Simulation summary

Co5Pd3Si2Ge2 (space group Pmm2) (at 4.5 GPa) was studied in PBE, where its distance from Co to its farthest first-shell neighbor equals 2.799 angstrom and its relative volume change equals -2.321 %.
WMnCo2P2 (space group No. 31) ((100) in-plane biaxial strain of +1%) was studied in PBEsol, where its distance from Co to its farthest first-shell neighbor equals 2.273 angstrom and its strain component in the direction normal to (100) equals -1.172 %.
Within PBEsol, cobalt monoboride (CoB) (space group No. 62) ((001) in-plane biaxial strain of -2.25%) is found to have a distance from Co to its farthest first-shell neighbor of 2.117 angstrom and a strain component in the direction normal to (001) of 2.018 %.
Within PBEsol, Co4B3 (space group No. 15) (-0.5% strain applied along the [100] axis) is found to have a distance from Co to its farthest first-shell neighbor of 2.223 angstrom and an average transverse strain of 0.185 %.
CoFe (space group No. 25) ((001) in-plane biaxial strain of -3%) was studied in PBEsol, where its distance from Co to its farthest first-shell neighbor equals 2.451 angstrom and its strain component in the direction normal to (001) equals 2.165 %.
RhCo3 (space group No. 25) (-1.5% strain applied along the [001] axis) was studied in PBE, where its distance from Co to its farthest first-shell neighbor equals 2.613 angstrom and its average transverse strain equals 0.454 %.
Co4HfZrSi4 (space group C2/m) (+3% uniaxial strain along [100]) was studied in PBEsol, where its distance from Co to its farthest first-shell neighbor equals 2.245 angstrom and its average transverse strain equals -0.756 %.
Fe7Co6Ni (space group No. 10) ((001) in-plane biaxial strain of -1%) was studied in PBE, where its distance from Co to its farthest first-shell neighbor equals 2.474 angstrom and its strain component in the direction normal to (001) equals 1.218 %.
TiCoCu2 (space group No. 47) was studied in PBE, where its distance from Co to its farthest first-shell neighbor equals 2.636 angstrom.
FeCoPtNi (space group No. 47) ((010) in-plane biaxial strain of +1.6%) was studied in PBEsol, where its distance from Co to its farthest first-shell neighbor equals 2.611 angstrom and its strain component in the direction normal to (010) equals -1.914 %.
Within PBE, Ir2Co3 (space group No. 71) ((001) in-plane biaxial strain of -0.75%) is found to have a distance from Co to its farthest first-shell neighbor of 2.774 angstrom and a strain component in the direction normal to (001) of 0.568 %.
Within LDA, Co3NiSi8 (space group No. 65) is found to have a distance from Co to its farthest first-shell neighbor of 2.297 angstrom.
Within PBEsol, Ba2CoSe2O6Cl2 (space group No. 58) (-0.5% strain applied along the [010] axis) is found to have a distance from Co to its farthest first-shell neighbor of 2.035 angstrom and an average transverse strain of 0.164 %.
TiFe3Co2 (space group Cmmm) (-1% biaxial strain in the (010) plane) was studied in PBE (remark: doubtful), where its distance from Co to its farthest first-shell neighbor equals 2.921 angstrom and its strain component in the direction normal to (010) equals 0.784 %.
Fe2CoNi (space group No. 47) (-1% strain applied along the [010] axis) was studied in PBEsol, where its distance from Co to its farthest first-shell neighbor equals 2.515 angstrom.
KCoO2 (space group Cmme) was studied in PBEsol, where its distance from Co to its farthest first-shell neighbor equals 1.738 angstrom.